First-principles data

[RPBE//r²SCAN+rVV10] initially bare Si(111), with adatoms and rest atoms (2×2), after adsorbing 10.4 I per nm², 1.53 nm² cell (remark: a rebuilt layer, which a real surface needn't reach; r2SCAN+rVV10 missed its lab check on level shifts): vacuum level shift relative to the unmodified surface, referenced to the electrostatic potential deep in the slab = 0.51 eV